Simulation summary

| Formula | Space group | Theory | net spin moment [μ_B/atom] |
|---|---|---|---|
| MoCoP2 | P63/mmc | r²SCAN | 0.0 |
| Sn2PtFeTa2 | P-4m2 | r²SCAN | 0.0 |
| AlW2Ti | Fm-3m | GGA-PBE | 0.0 |
| Ir9Os3Ba2P4 | I4mm | r²SCAN | 0.0 |
| Mn2MgSbO6 | P1 | r²SCAN | 0.1 |
| Cu2Rb3Ge2Cl13 | Cm | r2SCAN+rVV10 | 0.0 |
| PdBaTe | F-43m | GGA-PBE | 0.0 |
| TlOBr | Pmmn | vdW-DF3-opt2 | 0.0 |